Computed values

the transition state of the gas-phase protolysis NbI5 + CH3CH(CH3)OH → Nb(CH3CH(CH3)O)I4 + HI, singlet path
functional: ωB97X-D3(BJ)
magnitude of the imaginary vibrational frequency: 962 1/cm
net charge of the first reactant fragment from Hirshfeld population analysis: -0.02 e

transition state of the gas-phase oxidative addition Ir(hfac)(CO) + CH3OH → IrH(CH3O)(hfac)(CO), singlet path; hfac: hexafluoroacetylacetonate
functional: ωB97X-D3(BJ)
magnitude of the imaginary vibrational frequency: 1175 1/cm
net charge of the first reactant fragment from Hirshfeld population analysis: 0.03 e

transition state of the gas-phase protolysis Ir(CH2CHCHCH2)Cp + CH3OH → Ir(CH2CHCHCH2)(CH3O) + CpH, singlet-state reaction
functional: ωB97X-D3(BJ)
magnitude of the imaginary vibrational frequency: 1290 1/cm
net charge of the first reactant fragment from Hirshfeld population analysis: -0.02 e